ScInZn₄O₇ in P6₃/mmc, #194 / r2SCAN meta-GGA / volume: 12.4 Å³ per atom
In₄N₃As in Amm2, #38, -2% biaxial strain in the (010) plane / GFN1-xTB (tight binding) / volume: 19.0 Å³ per atom